According to r2SCAN+rVV10//rev-vdW-DF2, Al(EtCp)I adsorbed on Al/Ir-terminated IrAl(110) (remark: the same calculation in rev-vdW-DF2 missed its lab check; some starts fell apart, so it may be short-lived) has an E_form using solid Al and CH4, HI and H2 gases as references of 3.01 eV.

According to optB88-vdW//rev-vdW-DF2, HCOO adsorbed on Cu(111) (remark: the same calculation in rev-vdW-DF2 missed its lab check) has an E_f [H2O(g)/CH4(g)/H2(g) reference] of 1.22 eV.

At the rev-vdW-DF2 level, CO-precovered Ir(111) (3.9 CO per nm²) with adsorbed IrCl(CO) (1.03 nm² of surface per periodic cell) (remark: this method missed its lab check on clean surfaces) shows a formation energy (reference states: Ir(s), CH4(g), H2O(g), HCl(g), H2(g)) of 1.18 eV and an adsorption energy penalty vs. the clean surface (positive = weaker binding) of 0.31 eV.

According to HISS, F_i defect in amorphous In-Ga oxide, cation ratio In:Ga = 1:2 (fluoride site at q = -1, F–Ga bond lengths 1.87 and 2.00 Å, Fermi level at the CBM, referenced to ½F2) (remark: a learned potential made the glass; not checked against measurements; one site in one model) has an E_f (q = -1) of -3.08 eV.

At the HISS level, N vacancy close to the GaN(0001)/Al2O3 interface (6.1 Å into the GaN from interface 2, the N face, (000-1), of GaN against Al2O3, at a site bonded to 4 Ga, Fermi level at the VBM of GaN, against N2 molecules) (remark: one site in one model; not checked against measurements) shows an E_f (q = +2) of -0.03 eV, an E_f (q = +1) of 1.07 eV, an E_f (q = 0) of 4.62 eV and an E_f (q = -1) of 8.24 eV.

According to HISS, an O vacancy near the interface of monoclinic HfO2(001) on amorphous SiO2 (3.5 Å into the amorphous SiO2 from interface 2, at a site bonded to 2 Si, Fermi level at the VBM of monoclinic HfO2, against O2 molecules) (remark: one site in one model; not checked against measurements) has an E_f (q = +1) of 3.65 eV and an E_f (q = 0) of 5.32 eV.

According to r2SCAN+rVV10//rev-vdW-DF2, Sc(CH3CH(CH2)CH3)Cp2 adsorbed on Al/Sc-terminated Al3Sc(111) (remark: the same calculation in rev-vdW-DF2 missed its lab check; a pose with a barely broken bond is lower; some starts fell apart, so it may be short-lived) has a formation energy E_f with respect to solid scandium and gaseous CH4 and H2 of 12.22 eV.

According to HISS, Cl occupying the oxygen site in a-InGaZnO4 cooled from the melt at 3 K/ps (O site with d(O–Zn) = 1.99 Å and d(O–In) = 2.03, 2.05 Å in the defect-free cell, εF at CBM, μ = ½E(Cl2) and ½E(O2)) (remark: a learned potential made the glass; not checked against measurements; one site in one model) has an E_f (q = +1) of 1.85 eV.

According to DFT-r2SCAN, an O vacancy near the interface of SiO2 on Si(001) under 1.5% biaxial compression (0.3 Å into the Si from interface 1, at a site bonded to 2 Si, Fermi level at the VBM of Si, against O2 molecules) (remark: one site in one model; not checked against measurements) has an E_f (q = 0) of 4.92 eV.

According to optB88-vdW//rev-vdW-DF2, NH2 on Cl-precovered Rh(111) (4.0 Cl/nm²) (1.01 nm² of surface per periodic cell) (remark: the same calculation in rev-vdW-DF2 missed its lab check on clean surfaces) has a reaction energy of formation from gaseous NH3 and gaseous H2 of -0.39 eV and an adsorption energy penalty vs. the clean surface (positive = weaker binding) of 0.09 eV.

At the DFT-HSE06 level, N on O's site in amorphous In-Ga-Zn oxide (In:Ga:Zn = 2:1:2) (at an O site originally bonded to Ga at 1.82 Å, In at 2.17 Å, In at 2.27 Å, In at 2.31 Å, Fermi level at the conduction band minimum, against ½N2 and ½O2) (remark: a learned potential made the glass; not checked against measurements, and a related check on crystals missed; a single hole may be bound too weakly; one site in one model) shows an E_f (q = 0) of 4.78 eV.

According to DFT-HSE06, the O-site N dopant in amorphous InGaZnO (In/Ga/Zn = 2/2/1) (on a threefold O site with In neighbors at 2.05, 2.07 and 2.14 Å in the pristine host, Fermi energy at the conduction band edge, with respect to ½N2 and ½O2) (remark: a learned potential made the glass; not checked against measurements, and a related check on crystals missed; one site in one model) has an E_f (q = +1) of 5.19 eV and an E_f (q = -1) of 3.89 eV.

At the DD-PBE0 level, O at an interstitial site in amorphous In-Ga-Zn oxide (In:Ga:Zn = 1:3:2 at. ratio) (at a site where it rests at charge 0 as a peroxide ion, with O bonded to Ga at 1.87 Å, Zn at 2.05 Å, and O bonded to Zn at 2.07 Å, In at 2.14 Å, Fermi level at the conduction band minimum, against ½O2) (remark: a learned potential made the glass; not checked against measurements, and a related check on crystals missed; one site in one model) shows an E_f (q = 0) of 1.05 eV and an E_f (q = -2) of -2.26 eV.

At the DD-PBE0 level, the O-site N dopant in amorphous InGaZnO (In/Ga/Zn = 2/3/1) (average over sites, Fermi energy at the conduction band bottom, with respect to ½N2 and ½O2) (remark: a learned potential made the glass; not checked against measurements, and a related check on crystals missed) shows an E_f (q = +1) of 6.10 eV and an E_f (q = -1) of 3.16 eV.

According to r2SCAN+rVV10//rev-vdW-DF2, Ti(HN(CH3)2)(N(CH3)2)2(NH2)Cp adsorbed on N/Ti-terminated TiN(100) (remark: the same calculation in rev-vdW-DF2 missed its lab check) has an E_form using solid Ti and CH4, NH3 and H2 gases as references of 8.31 eV.

At the RPBE//rev-vdW-DF2 level, incoming O atom adsorbed on Mo(110) with 2.7 N(CH3)2 per nm² already on the surface (1.12 nm² of surface per periodic cell) (remark: the same calculation in rev-vdW-DF2 missed its lab check on clean surfaces) shows a reaction energy of formation from gaseous H2O and gaseous H2 of -1.44 eV and an adsorption energy penalty vs. the clean surface (positive = weaker binding) of -0.03 eV.

According to optB88-vdW//rev-vdW-DF2, CH3CH(CH3)NCHCNC(CH2)CH3/NiSi2(111) (Si-terminated) (remark: the same calculation in rev-vdW-DF2 missed its lab check) has an E_f [CH4(g)/NH3(g)/H2(g) reference] of 6.99 eV.

According to optB88-vdW//rev-vdW-DF2, cyclo[C(CC)CCC(CH3)(O)CHCH] adsorbed on Ru(10-11) (remark: the same calculation in rev-vdW-DF2 missed its lab check) has an E_f [CH4(g)/H2O(g)/H2(g) reference] of 9.33 eV.

At the RPBE//rev-vdW-DF2 level, SiHN(CH3)2(ads) on W(110) (remark: the same calculation in rev-vdW-DF2 missed its lab check) shows an E_f (vs. CH4(g), NH3(g), SiH4(g), H2(g)) of 0.81 eV.

At the rev-vdW-DF2 level, CH3N(C)CHCH(O)N(CH3)CH3(ads) on Co(0001) (remark: this method missed its lab check) shows an E_f (vs. CH4(g), NH3(g), H2O(g), H2(g)) of 6.31 eV.

At the HISS level, the N-for-O substitution in amorphous In-Zn oxide with 1 In to every 1 Zn (replacing O that was bonded to In at 2.10, 2.14, 2.17 and 2.18 Å, Fermi energy at the conduction band edge, with respect to ½N2 and ½O2) (remark: a learned potential made the glass; not checked against measurements, and a related check on crystals missed; one site in one model) shows an E_f (q = +1) of 5.61 eV and an E_f (q = -1) of 3.85 eV.

According to HSE06 (relaxed in HSE06), interstitial molecular N2 in amorphous In-Ga-Zn-O with In:Ga:Zn of 3:1:1 (next to a void, where at charge 0 it settles as molecular N2, both N atoms lacking metal bonds, Fermi level at the bottom of the conduction band, N2 gas as the reference state) (remark: a learned potential made the glass; not checked against measurements; without dispersion; one site in one model) has an E_f (q = 0) of 1.03 eV.

According to rev-vdW-DF2, CoH(PF3)2 adsorbed on Si-terminated CoSi2(111) (remark: this method missed its lab check) has an E_form using solid Co and HF, PH3 and H2 gases as references of -5.33 eV.

At the PBEsol on r2SCAN geometries level, a neutral missing Mo atom in MoC [P-6m2] (remark: not checked against measurements) shows a formation energy with μ_Mo = E_bulk(Mo) of 6.28 eV.

According to optB88-vdW//rev-vdW-DF2, CNH adsorbed on Si-terminated ZrSi2(021) (axes c < a < b) (remark: the same calculation in rev-vdW-DF2 missed its lab check) has an E_f [CH4(g)/NH3(g)/H2(g) reference] of 1.73 eV.

According to DFT-r2SCAN, the N-for-O substitution in amorphous In-Zn oxide with 5 In to every 1 Zn (replacing O that was bonded to In at 2.08, 2.13, 2.17 and 2.27 Å, Fermi energy at the conduction band edge, with respect to ½N2 and ½O2) (remark: a learned potential made the glass; not checked against measurements, and a related check on crystals missed; one site in one model) has an E_f (q = +1) of 5.38 eV and an E_f (q = -1) of 4.60 eV.

According to optB88-vdW//rev-vdW-DF2, atomic O adsorbed on Si-terminated C49-TiSi2(021) (axes a < c < b) (remark: the same calculation in rev-vdW-DF2 missed its lab check) has a reaction energy of formation from gaseous H2O and gaseous H2 of -1.45 eV.

At the optB88-vdW//rev-vdW-DF2 level, CH3C(CH)CH2/ε-TaN(10-11) (N-terminated surface) (remark: the same calculation in rev-vdW-DF2 missed its lab check) shows a reaction energy of formation from gaseous CH4 and gaseous H2 of 1.94 eV.

At the r2SCAN+rVV10//rev-vdW-DF2 level, CH3N(CH)CCHN(CH2)CH2* on the Ni-terminated δ-Ni2Si(100) surface (axes b < a < c) (remark: the same calculation in rev-vdW-DF2 missed its lab check) shows an E_f [CH4(g)/NH3(g)/H2(g) reference] of 8.25 eV.

At the DD-PBE0 level, the Cl-for-O substitution in amorphous Ga-Zn oxide with 1 Ga to every 1 Zn (on a fourfold O site with Ga (1.92, 1.96 Å) and Zn (2.00, 2.21 Å) neighbors in the pristine host, Fermi energy at the conduction band edge, with respect to ½Cl2 and ½O2) (remark: a learned potential made the glass; not checked against measurements; one site in one model; the ion has left its site, so it's more like an interstitial near a neutral vacancy; includes a lasting rearrangement of the glass) shows an E_f (q = -1) of 1.83 eV.

At the RPBE//rev-vdW-DF2 level, the Ti(CH3)2 adsorbate on the Si termination of TiSi(210) (axis convention b < c < a) (remark: the same calculation in rev-vdW-DF2 missed its lab check) shows a formation energy E_f with respect to solid titanium and gaseous CH4 and H2 of 1.22 eV.

At the DD-PBE0 level, O_i defect in amorphous Ga-Zn oxide, cation ratio Ga:Zn = 2:1 (peroxide when q = 0, with d(O–Ga) = 2.04, 2.21 Å for one O, d(O–Zn) = 1.94 Å and d(O–Ga) = 2.03 Å for the other, εF at the CBM, O-rich limit (½O2 reference)) (remark: a learned potential made the glass; not checked against measurements, and a related check on crystals missed; one site in one model) shows an E_f (q = 0) of 1.27 eV and an E_f (q = -2) of -3.35 eV.